DFT results

Within r²SCAN0, SnGe2C3Si2 (space group P1, No. 1) (+1.2% biaxial strain in the (001) plane) is found to have a calculated bandgap energy of 1.3 eV.
Within r²SCAN+rVV10, CaGeCl4 (space group C2/m, No. 12) is found to have a ⟨d⟩ from the Ge site to its 6 NNs of 2.684 Å.
La2NiCu (space group Amm2, No. 38) (+2.25% shear strain between [100] and [001]) was studied in r2SCAN, where its mean density of states in a window of roughly ±0.2 eV centred on E_F equals 0.924 states/eV per atom, its Fermi-surface average of v_F equals 3.297 10⁵ m/s, its strain energy per atom equals 0.476 meV atom⁻¹ and its shear stress equals 0.294 GPa.
TaMnIrNi (space group Pmmm, No. 47) was studied in PBEsol, where its K_0 equals 237 GPa.
Within PBEsol, Re3Ir (space group Pm-3m, No. 221) (-2% biaxial strain in the (001) plane) is found to have a V/N of 14 Å³/atom.
Sr2Ti2O5 (space group Pmmm, No. 47) (on the lattice of Ba2Ti2O5) was studied in PBEsol, where its mean density of states in a window of roughly ±0.2 eV centred on E_F equals 0.372 states/eV per atom and its highest spin magnetic moment among all atomic sites equals 0.223 Bohr magnetons.
Within MN15-L, Hf3VTe8 (space group R-3m, No. 166) (remark: doubtful) is found to have a net magnetic moment μ of 0.1 Bohr magnetons per atom.
Within PBEsol, Fe14CoPt (space group I4/mmm, No. 139) is found to have a net magnetic moment μ of 2.3 Bohr magnetons per atom.
ordered KTa0.5Nb0.5O3 (space group Cm, No. 8) (+2% uniaxial strain along [001], other dimensions held) was studied in r²SCAN+D3(BJ)-ATM, where its direction-averaged hole mass m_h (harmonic mean) equals 1.676 m_0.
Within LDA, CrCu7 (space group Fm-3m, No. 225) is found to have a net magnetic moment μ of 0.5 Bohr magnetons per atom.
Experimentally, unstrained MnCo2Si (Heusler, Fm-3m) has an ordered moment of 3.57 μB (for Mn). Heusler MnCo2Si (-1% biaxial strain in the (111) plane) was studied in r2SCAN, where its mean density of states in a window of roughly ±0.2 eV centred on E_F equals 0.274 states/eV per atom, its Fermi-surface average of v_F equals 5.752 10⁵ m/s, its degree of spin polarisation around E_F equals 99.37 %, its highest spin magnetic moment among all atomic sites equals 3.131 Bohr magnetons, its strain energy per atom equals 3.592 meV atom⁻¹ and its mean biaxial stress (tension positive) equals -5.390 GPa.
An isolated sheet of VBr3 was studied in r2SCAN (remark: doubtful: the cells may be in different spin or electronic states, so their differences needn't come from the stated change), where its highest spin magnetic moment among all atomic sites equals 2.022 Bohr magnetons.
TaNiSi2 (space group Cmcm, No. 63) was studied in PBEsol+DMFT, where its largest lasting magnetic moment of any d shell in the paramagnetic regime equals 0.008 Bohr magnetons, its largest instantaneous d-shell magnetic moment equals 0.959 Bohr magnetons and its mass enhancement factor equals 1.026.
Within PBEsol, Sn7SiC4 (space group P3m1) is found to have a formation enthalpy of 0.6 eV/atom.
Within PBEsol, Cu4Si2TeSe5 (space group Cm) is found to have a formation enthalpy of -0.2 eV/atom.
Within GLLB-SC, SnTeS4 (space group P2/m, No. 10) is found to have an electron effective mass of 0.50 m_0.